* yttrium and tantalum co-doped Hf0.5Zr0.5O2, monoclinic P21/c polymorph, 6.25% and 6.25% of cation sites respectively, σ = 0, single SQS configuration, Hf14Zr14Y2Ta2O64: GGA-PBEsol (remark: not checked against measurements) energy referenced to the polar Pca21 structure -50.2 meV per formula unit
* Al [Fm-3m], Ge migration by the vacancy mechanism, path: the lowest for long-range travel, on Al's site, paired with a vacancy of Al: GGA-PBEsol (remark: this method missed its lab check) lowest eigenvalue of the saddle-point elastic dipole tensor relative to the orientation-averaged ground state (positive for lattice expansion) 0.0 eV, middle eigenvalue of ΔP = P_saddle − ⟨P_ground state⟩, with ⟨ ⟩ the average over orientations (positive for lattice expansion) 1.0 eV, largest eigenvalue of ΔP_ij = P_ij(saddle) − ⟨P_ij(ground state)⟩ averaged over orientations (positive for lattice expansion) 4.2 eV
* initially bare MgO(100), after replacing 8.5 O per nm² by 2 F each, reaction O(surface) + F2(g) → 2 F(surface) + 1/2 O2(g), 1.41 nm² cell: RPBE//r2SCAN+rVV10 (remark: not checked against measurements; a rebuilt layer, which a real surface needn't reach) cumulative average reaction energy up to this coverage, starting from zero -5.05 eV
* amorphous Ta2O5 with 4.7 OH per nm², reaction [C2H5O]* + MoCl5 → Cl* + [C2H5O]MoCl4 at a full inhibitor layer of ethanol (bound by EtOH + OH* → C2H5O* + H2O; 4.7 per nm²), 1.27 nm² cell, gas at 10 Pa: transition-state theory on rev-vdW-DF2//r2SCAN+rVV10 (remark: not checked against measurements; a higher saddle may lie on the way; from a constrained structure, not a true saddle; one patch of a glass that a learned potential made; the products lie above the transition state; the slab has a lower form; the top may be a constrained point on the way into the layer; with estimated vibrations) E_a(from adsorbed state, 400 °C) in the Arrhenius rate law 0.24 eV, log10 of the rate constant from the adsorbed state in s⁻¹ at 400 °C 10.4, log10 γ (γ = reaction probability per collision) at 400 °C -3.8